| Crystal | Space group | System | Theory | Remark | Result |
|---|---|---|---|---|---|
| Ti₄Ni₂P₃ | Amm2, no. 38 | Zr at the Ti position (site 1 of 3), substitution level 1/16 | r2SCAN | - | electronic DOS in a window of about ±0.4 eV centered on the Fermi energy 0.535 states/eV per atom |
| Ca2TiPd3Sb4 | C222 | Sn substituting for Sb (site 1 of 3), 1 in 12 | MS-B86bl | - | electronic DOS in a window of about ±0.4 eV centered on the Fermi energy 0.394 states/eV per atom; spin polarisation of the electronic states near the Fermi level 17.38 %; largest single-site spin moment (m_max) 0.466 μB |
| Y₂Pt₃AuAl₄ | P4̄m2, no. 115 | neutral Au-on-Y antisite defect, simulation box of 30 atoms | vdW-DF2 | - | electronic DOS in a window of about ±0.4 eV centered on the Fermi energy 0.542 states/eV per atom |
| MgV₂O₄ | I4₁/amd, no. 141 | In at the Mg position, substitution level 1/4 | r2SCAN+D3(BJ) | not the ground state | electronic DOS in a window of about ±0.4 eV centered on the Fermi energy 0.356 states/eV per atom; spin polarisation of the electronic states near the Fermi level 99.77 %; net spin magnetization integrated over the cell 17 μB; largest single-site spin moment (m_max) 1.782 μB |
| Ti2AgAl5 | P4/mmm | Ge substituting for Al (next to 8 Al and 4 Ti), 1 in 20 | r2SCAN | - | electronic DOS in a window of about ±0.4 eV centered on the Fermi energy 0.426 states/eV per atom |
| Zr₅Sn₃C | P6₃/mcm, no. 193 | Pb at the Sn position, substitution level 1/12 | LDA | - | electronic DOS in a window of about ±0.4 eV centered on the Fermi energy 0.571 states/eV per atom |
| LiCu₃MnSe₄ | P4̄3m, no. 215 | Fe at the Mn position, substitution level 1/4 | r2SCAN | - | electronic DOS in a window of about ±0.4 eV centered on the Fermi energy 0.462 states/eV per atom; spin polarisation of the electronic states near the Fermi level 59.84 %; net spin magnetization integrated over the cell 13.01 μB; largest single-site spin moment (m_max) 3.772 μB |
| W₂AgCuAl₈ | P312, no. 149 | Ta at the W position (next to 9 Al and 3 Cu), substitution level 1/6 | r2SCAN | - | electronic DOS in a window of about ±0.4 eV centered on the Fermi energy 0.488 states/eV per atom |
| Zr2TaWC4 | P2/m | Mo substituting for Ta, 1 in 4 | r2SCAN+SOC | - | electronic DOS in a window of about ±0.4 eV centered on the Fermi energy 0.296 states/eV per atom |
| ordered MoSe₁.₅Te₀.₅ | P1̄, no. 2 | - | LDA | - | electronic DOS in a window of about ±0.4 eV centered on the Fermi energy 0.334 states/eV per atom |
| Na₁₉Li₁₂Mg | Fm3̄m, no. 225 | - | r2SCAN | - | electronic DOS in a window of about ±0.4 eV centered on the Fermi energy 0.480 states/eV per atom |
| Ti₂Hf₂MoC₅ | R3̄m, no. 166 | neutral interstitial B atom, simulation box of 40 atoms | r2SCAN | - | electronic DOS in a window of about ±0.4 eV centered on the Fermi energy 0.260 states/eV per atom |
| SnSi₅ | Cmc2₁, no. 36 | In at the Si position (site 2 of 5), substitution level 1/30 | PBEsol | - | electronic DOS in a window of about ±0.4 eV centered on the Fermi energy 0.096 states/eV per atom |
| AuAsTe | P-1 | neutral H interstitial, 30-atom cell | r2SCAN | - | electronic DOS in a window of about ±0.4 eV centered on the Fermi energy 0.311 states/eV per atom |
| NbPt₁₂Zn₃ | P4/mmm, no. 123 | Al at the Pt position (site 1 of 5), substitution level 1/24 | r2SCAN+SOC | - | electronic DOS in a window of about ±0.4 eV centered on the Fermi energy 0.621 states/eV per atom |
| MnAl | Pm-3m | Be substituting for Mn, 6.25% Be | vdW-DF-cx | - | electronic DOS in a window of about ±0.4 eV centered on the Fermi energy 0.969 states/eV per atom; spin polarisation of the electronic states near the Fermi level -69.53 %; net spin magnetization integrated over the cell 27.17 μB; largest single-site spin moment (m_max) 2.060 μB |